compound, symmetry, system, theory, remark, result
Sc2InN(10-10), P63/mmc, 5.6 Å film, HSE06 hybrid DFT, doubtful: it includes the strain energy of another functional's geometry, surface formation energy 1.58 J/m2
CrCoP(010), Pnma, 5.2 Å film, r2SCAN meta-GGA, doubtful, work function Φ 4.63 eV
PtPdCuSn, I-4m2, "Co substituting for Pt (Co_Pt), 1 in 8", r2SCAN+rVV10, -, average DOS within approximately ±0.4 eV of the Fermi level 0.364 states/eV per atom
Sc3NiZn2(010), Cmmm, 13.7 Å film, MS-PBEl, -, work function Φ 3.82 eV
Pt5Cu4, P1, "neutral Cu vacancy (V_Cu) (site 2 of 4), 36-atom cell", GGA-PBEsol, -, average DOS within approximately ±0.4 eV of the Fermi level 0.842 states/eV per atom
GeS, Amm2, "neutral H interstitial, 24-atom cell", HISS, -, average DOS within approximately ±0.4 eV of the Fermi level 0.125 states/eV per atom
Na3CrCl6, P-31c, -, r2SCAN meta-GGA, -, maximum site-projected spin moment 2.834 μB
Pt2Si3, P63/mmc, "Fe substituting for Si (6-fold site), 4.17% Fe", GGA-PBEsol, -, average DOS within approximately ±0.4 eV of the Fermi level 0.305 states/eV per atom; near-E_F spin polarization -3.68 %; net spin magnetic moment per cell 3.075 μB; maximum site-projected spin moment 2.995 μB